Computed values

Crystal, Symmetry, Case, experimental value, Functional, Remark, Mean electron effective mass [electron masses]
tetragonal mercury gallium selenide, I-4, at the lattice parameters of HgGa2S4, -, PBEsol, -, 0.10
KAg3Br4, Pm-3m, -, -, r²SCAN, -, 0.23
trigonal InGaN2, P3m1, under biaxial strain of +1.2% in the (0001) plane, -, PBEsol, -, 0.05
zinc-blende GaP, F-43m, -1.6% biaxial strain in the (001) plane, "GaP (F-43m): electron mass 0.25 m_e (n-type, cyclotron mass, B along [100], pulsed-field cyclotron resonance)", r²SCAN, -, 0.30
monoclinic Cu3Al2InO6, C2/m, -, -, revPBE+D3, -, 0.57
tetragonal Rb3VO8, I-42m, -, -, PBEsol+U, -, 3.13
cubic BAs, F-43m, -3% biaxial strain in the (001) plane, -, PBE+D3(BJ), -, 0.29
trigonal BeZnS2, P3m1, -, -, LDA, -, 0.45
rhombohedral B2PSb, R3m, +1.5% uniaxial strain parallel to [0001], -, PBE+D3, doubtful: the gap is so narrow that the bands may be inverted, 0.31
tetragonal TiSiC2, P-4m2, at the lattice parameters of GeSiC2, -, r²SCAN, doubtful, 0.52
cubic NaLi2P, Fm-3m, -, -, PBEsol, -, 0.31
3C-silicon carbide, -, -, electron mass 0.31 m_e (zincblende), LDA, -, 0.28